r²SCAN+U+rVV10 run on As2Ni2O8Sr in R-3 finished: bulk modulus = 83 GPa
r2SCAN run on O2SeU2 in P-3m1 finished: bulk modulus = 103 GPa
r2SCAN run on lutetium cobalt silicide Lu3Co2Si3 in Cmcm finished: bulk modulus = 116 GPa
PBEsol run on LaCuSi in P63/mmc finished: bulk modulus = 89 GPa